DFT results

* Ir₂Pb₃Sn [Pn3̄m, no. 224]: PET-MAD-S 1.6 (machine-learned potential) G_VRH 28.62 GPa, modulus of elasticity (Hill average) 77.88 GPa, frequency of the highest optical mode at Γ in the computed cell 134.6 cm-1, enthalpy of mixing ΔH_mix from the Fm3̄m end members IrSn₂ and IrPb₂ 26.52 meV/atom, Voigt-Reuss-Hill Poisson ratio ν_VRH 0.360, polycrystalline longitudinal sound velocity 3.166 km/s
* chalcopyrite LiInS2 [I-42d]: PET-OMat-S+D3(BJ) (machine-learned potential) G_VRH 16.81 GPa, modulus of elasticity (Hill average) 44.49 GPa, elastic stiffness coefficient c11 52.84 GPa, elastic stiffness coefficient c12 33.58 GPa, elastic stiffness coefficient c13 36.97 GPa, elastic stiffness coefficient c33 59.05 GPa
* ordered Sc₀.₆Ga₀.₂In₀.₂N [Imm2, no. 44]: SevenNet-0 (machine-learned potential) (remark: doubtful: the cell is unstable against strain in DFT) G_VRH 101.8 GPa, modulus of elasticity (Hill average) 260.4 GPa, Voigt-Reuss-Hill Poisson ratio ν_VRH 0.279, polycrystalline longitudinal sound velocity 7.690 km/s, transverse acoustic velocity vT in polycrystalline form 4.258 km/s, Debye temperature from elastic constants 625.4 K
* Ba2Bi2S5 [C2/m]: PET-OMAD-S (machine-learned potential) G_VRH 18.50 GPa, modulus of elasticity (Hill average) 49.36 GPa, Voigt-Reuss-Hill Poisson ratio ν_VRH 0.334, polycrystalline longitudinal sound velocity 3.734 km/s, transverse acoustic velocity vT in polycrystalline form 1.863 km/s, Debye temperature from elastic constants 201.3 K
* HfSn3S6Se2 [C2/m]: GGA-PBEsol G_VRH 24.16 GPa, modulus of elasticity (Hill average) 59.97 GPa, Voigt-Reuss-Hill Poisson ratio ν_VRH 0.241, polycrystalline longitudinal sound velocity 3.709 km/s, transverse acoustic velocity vT in polycrystalline form 2.166 km/s
* AgSr₄ [Pm3̄m, no. 221]: PET-OMat-S (machine-learned potential) G_VRH 9.10 GPa, modulus of elasticity (Hill average) 23.00 GPa, elastic stiffness coefficient c11 29.68 GPa, elastic stiffness coefficient c12 9.45 GPa, elastic stiffness coefficient c44 8.49 GPa, Voigt-Reuss-Hill Poisson ratio ν_VRH 0.263
* CdCl₆KTl [P312, no. 149]: PET-MAD-S 1.6 (machine-learned potential) G_VRH 6.45 GPa, modulus of elasticity (Hill average) 17.00 GPa, elastic stiffness coefficient c11 35.45 GPa, elastic stiffness coefficient c12 19.31 GPa, elastic stiffness coefficient c13 10.88 GPa, elastic stiffness coefficient c33 12.93 GPa
* CuF₆GaNa₂ [C2/m, no. 12]: GGA-PBEsol G_VRH 13.97 GPa, modulus of elasticity (Hill average) 36.98 GPa, Voigt-Reuss-Hill Poisson ratio ν_VRH 0.324, polycrystalline longitudinal sound velocity 3.950 km/s, transverse acoustic velocity vT in polycrystalline form 2.017 km/s
* C₂HfNb₂ [Immm, no. 71]: MACE-MPA-0 (machine-learned potential) G_VRH 111.6 GPa, modulus of elasticity (Hill average) 282.6 GPa, Voigt-Reuss-Hill Poisson ratio ν_VRH 0.266, polycrystalline longitudinal sound velocity 6.159 km/s, transverse acoustic velocity vT in polycrystalline form 3.476 km/s, Debye temperature from elastic constants 478.0 K
* BaBiInS₅Sr [Cmc2₁, no. 36]: PET-OMat-S+D3(BJ) (machine-learned potential) G_VRH 22.69 GPa, modulus of elasticity (Hill average) 58.33 GPa, frequency of the highest optical mode at Γ in the computed cell 343.8 cm-1, enthalpy of mixing ΔH_mix from the Cmc21 end members Ba₂BiInS₅ and Sr₂BiInS₅ 1.243 meV/atom, Voigt-Reuss-Hill Poisson ratio ν_VRH 0.285, polycrystalline longitudinal sound velocity 3.859 km/s
* Na8SeO3 [Pm-3m]: GGA-PBEsol G_VRH 20.67 GPa, modulus of elasticity (Hill average) 52.54 GPa, frequency of the highest optical mode at Γ in the computed cell 325.3 cm-1, Voigt-Reuss-Hill Poisson ratio ν_VRH 0.271, polycrystalline longitudinal sound velocity 5.090 km/s, transverse acoustic velocity vT in polycrystalline form 2.854 km/s
* F₆InY [Fm3̄m, no. 225]: GGA-PBEsol G_VRH 32.32 GPa, modulus of elasticity (Hill average) 85.98 GPa, elastic stiffness coefficient c11 216.1 GPa, elastic stiffness coefficient c12 18.37 GPa, elastic stiffness coefficient c44 11.70 GPa
* VRu3B [Pm-3m]: SevenNet-0 (machine-learned potential) G_VRH 76.22 GPa, modulus of elasticity (Hill average) 204.6 GPa, elastic stiffness coefficient c11 423.2 GPa, elastic stiffness coefficient c12 112.2 GPa, elastic stiffness coefficient c44 45.21 GPa, Voigt-Reuss-Hill Poisson ratio ν_VRH 0.342
* Fe₂NiRu₅ [I4/mmm, no. 139]: PET-OMat-S (machine-learned potential) G_VRH 136.1 GPa, modulus of elasticity (Hill average) 328.4 GPa, elastic stiffness coefficient c11 308.1 GPa, elastic stiffness coefficient c12 121.2 GPa, elastic stiffness coefficient c13 128.8 GPa, elastic stiffness coefficient c33 305.1 GPa
* MgGa2Se4 [P-42m]: PET-OMat-S (machine-learned potential) G_VRH 20.35 GPa, modulus of elasticity (Hill average) 51.77 GPa, elastic stiffness coefficient c11 58.83 GPa, elastic stiffness coefficient c12 38.72 GPa, elastic stiffness coefficient c13 24.28 GPa, elastic stiffness coefficient c33 52.63 GPa
* AlAsGa₂P₂ [I4̄m2, no. 119]: WC G_VRH 46.18 GPa, modulus of elasticity (Hill average) 115.6 GPa, elastic stiffness coefficient c11 148.1 GPa, elastic stiffness coefficient c12 28.99 GPa, elastic stiffness coefficient c13 55.77 GPa
* LaO₈V₂Y [I4̄m2, no. 119]: GGA-PBEsol G_VRH 41.67 GPa, modulus of elasticity (Hill average) 112.5 GPa, frequency of the highest optical mode at Γ in the computed cell 892.5 cm-1, enthalpy of mixing ΔH_mix from the I41/amd end members LaVO₄ and YVO₄ 15.92 meV/atom, Voigt-Reuss-Hill Poisson ratio ν_VRH 0.350, polycrystalline longitudinal sound velocity 6.318 km/s
* LaLiTe₂ [P3̄m1, no. 164]: PET-OMat-S (machine-learned potential) G_VRH 16.09 GPa, modulus of elasticity (Hill average) 40.40 GPa, elastic stiffness coefficient c11 58.22 GPa, elastic stiffness coefficient c12 19.09 GPa, elastic stiffness coefficient c13 10.29 GPa, elastic stiffness coefficient c33 53.56 GPa
* Li2SnGeAs2 [P1]: MACE-MPA-0 (machine-learned potential) G_VRH 8.27 GPa, modulus of elasticity (Hill average) 22.58 GPa, Voigt-Reuss-Hill Poisson ratio ν_VRH 0.365, polycrystalline longitudinal sound velocity 2.873 km/s, transverse acoustic velocity vT in polycrystalline form 1.324 km/s, Debye temperature from elastic constants 161.4 K
* GePdSiV [Pmn2₁, no. 31]: PET-OMat-S (machine-learned potential) G_VRH 46.77 GPa, modulus of elasticity (Hill average) 124.8 GPa, Voigt-Reuss-Hill Poisson ratio ν_VRH 0.334, polycrystalline longitudinal sound velocity 5.137 km/s, transverse acoustic velocity vT in polycrystalline form 2.565 km/s, Debye temperature from elastic constants 346.8 K
* AsBaBiMn₂ [I4mm, no. 107]: SevenNet-0 (machine-learned potential) (remark: not the ground state) G_VRH 18.82 GPa, modulus of elasticity (Hill average) 49.21 GPa, elastic stiffness coefficient c11 64.02 GPa, elastic stiffness coefficient c12 26.29 GPa, elastic stiffness coefficient c13 31.39 GPa, elastic stiffness coefficient c33 81.18 GPa
* Al₃N₈Sc₄Y [R3m, no. 160]: GGA-PBEsol G_VRH 146.4 GPa, modulus of elasticity (Hill average) 358.6 GPa, elastic stiffness coefficient c11 419.8 GPa, elastic stiffness coefficient c12 128.2 GPa, elastic stiffness coefficient c13 95.61 GPa
* Hf₄N₂PSn [P6̄m2, no. 187]: MACE-MPA-0 (machine-learned potential) G_VRH 73.96 GPa, modulus of elasticity (Hill average) 191.3 GPa, elastic stiffness coefficient c11 229.5 GPa, elastic stiffness coefficient c12 102.2 GPa, elastic stiffness coefficient c13 121.3 GPa, elastic stiffness coefficient c33 240.8 GPa
* BrF₃PdRb₂ [Amm2, no. 38]: SevenNet-l3i5 (machine-learned potential) G_VRH 7.46 GPa, modulus of elasticity (Hill average) 19.28 GPa, Voigt-Reuss-Hill Poisson ratio ν_VRH 0.293, polycrystalline longitudinal sound velocity 2.515 km/s, transverse acoustic velocity vT in polycrystalline form 1.362 km/s, Debye temperature from elastic constants 155.9 K
* FeIr₃Rh [Cm, no. 8]: PET-OMat-S (machine-learned potential) (remark: not the ground state) G_VRH 184.9 GPa, modulus of elasticity (Hill average) 431.1 GPa, frequency of the highest optical mode at Γ in the computed cell 221.2 cm-1, enthalpy of mixing ΔH_mix from the I4/m end members FeIr₄ and FeRh₄ -11.45 meV/atom, Voigt-Reuss-Hill Poisson ratio ν_VRH 0.166, polycrystalline longitudinal sound velocity 5.083 km/s
* AlAs₇Ga₅In [R3m, no. 160]: GGA-PBEsol G_VRH 39.20 GPa, modulus of elasticity (Hill average) 98.37 GPa, elastic stiffness coefficient c11 125.1 GPa, elastic stiffness coefficient c12 39.93 GPa, elastic stiffness coefficient c13 33.56 GPa
* Al₂As₄BeSi [I4̄2m, no. 121]: PET-OMat-S (machine-learned potential) G_VRH 46.99 GPa, modulus of elasticity (Hill average) 115.3 GPa, elastic stiffness coefficient c11 112.7 GPa, elastic stiffness coefficient c12 46.16 GPa, elastic stiffness coefficient c13 48.92 GPa, elastic stiffness coefficient c33 119.3 GPa
* CuInSiTe₄ [I4̄, no. 82]: MACE-MPA-0 (machine-learned potential) G_VRH 14.17 GPa, modulus of elasticity (Hill average) 36.27 GPa, elastic stiffness coefficient c11 38.38 GPa, elastic stiffness coefficient c12 16.55 GPa, elastic stiffness coefficient c13 24.42 GPa, elastic stiffness coefficient c33 43.81 GPa
* Cd2MgSeTe2 [Imm2]: PET-OMAD-S (machine-learned potential) G_VRH 13.17 GPa, modulus of elasticity (Hill average) 35.74 GPa, Voigt-Reuss-Hill Poisson ratio ν_VRH 0.357, polycrystalline longitudinal sound velocity 3.402 km/s, transverse acoustic velocity vT in polycrystalline form 1.606 km/s, Debye temperature from elastic constants 170.2 K
* Zr4AuAlN2 [P-6m2]: MACE-MPA-0 (machine-learned potential) G_VRH 62.26 GPa, modulus of elasticity (Hill average) 162.5 GPa, elastic stiffness coefficient c11 229.0 GPa, elastic stiffness coefficient c12 91.54 GPa, elastic stiffness coefficient c13 102.7 GPa, elastic stiffness coefficient c33 199.5 GPa
* KRbS [F4̄3m, no. 216]: GGA-PBEsol G_VRH 8.44 GPa, modulus of elasticity (Hill average) 22.01 GPa, elastic stiffness coefficient c11 33.39 GPa, elastic stiffness coefficient c12 11.47 GPa, elastic stiffness coefficient c44 7.07 GPa
* K2LiP [R3m]: GGA-PBEsol G_VRH 5.70 GPa, modulus of elasticity (Hill average) 13.69 GPa, elastic stiffness coefficient c11 40.22 GPa, elastic stiffness coefficient c12 10.83 GPa, elastic stiffness coefficient c13 5.13 GPa, elastic stiffness coefficient c33 2.01 GPa